{"formula": "CoNi12Au3", "sg": "P4/mmm, no. 123", "xc": "DFT (r2SCAN)", "density [g/cm³]": 11.84, "mean distance to the nearest neighbour [Å]": 2.517, "lattice constant a [Å]": 3.631, "lattice constant c [Å]": 14.40, "mean distance from the Au site to its 12 nearest neighbours [Å]": 2.589}
{"formula": "PbAg2GeO4", "sg": "I222, no. 23", "case": "at 8 GPa", "xc": "hybrid DFT (HSE06)", "mean electron mass [m_e]": 0.65}
{"formula": "Mn3Si", "sg": "Pm-3n, no. 223", "xc": "DFT (PBEsol)", "bulk modulus [GPa]": 271}
{"formula": "TiSn2S4Se2", "sg": "Cm, no. 8", "xc": "HSE06+D3", "density [g/cm³]": 4.477, "mean distance to the nearest neighbour [Å]": 2.514, "lattice constant a [Å]": 13.88, "lattice constant b [Å]": 3.622, "lattice constant c [Å]": 8.819, "β of the conventional cell [°]": 107.0}
{"formula": "Ga2Se2Te", "sg": "I4_1md, no. 109", "case": "ε_biax = +1% in the (100) plane", "xc": "DD-PBE0", "calculated band gap [eV]": 2.5}
{"formula": "BaCaCd4As4", "sg": "Cmmm, no. 65", "xc": "PBEsol+D3", "volume [Å³/atom]": 24}
{"formula": "MgCo4In3", "sg": "P4/mmm, no. 123", "xc": "rVV10", "density of states within about 0.2 eV of the Fermi level [states/eV per atom]": 0.522, "shear modulus (Hill average) [GPa]": 66.24, "Young's modulus (Hill average) [GPa]": 169.0, "elastic constant C11 [GPa]": 227.3, "elastic constant C12 [GPa]": 53.17, "elastic constant C13 [GPa]": 96.37}
{"formula": "LiGaSTe", "sg": "Cc", "xc": "hybrid DFT (HSE06)", "calculated band gap [eV]": 3.0}
{"formula": "Fe3Co2Pt4Ni3", "sg": "P2/m", "xc": "hybrid DFT (HSE06)", "remark": "doubtful: it includes the strain energy of another functional's geometry", "energy of formation [eV/atom]": -0.4}
{"formula": "Y3Ni2ZnAl3", "sg": "P-62m, no. 189", "xc": "SevenNet-0 (machine-learned potential)", "bulk modulus [GPa]": 82}
{"formula": "In5N4P", "sg": "I-4m2, no. 119", "xc": "DFT (r2SCAN)", "density of states within about 0.2 eV of the Fermi level [states/eV per atom]": 0.091}
{"formula": "PbSi5C3Ge3", "sg": "P3m1, no. 156", "xc": "DFT (PBEsol)", "density of states within about 0.4 eV of the Fermi level [states/eV per atom]": 0.280}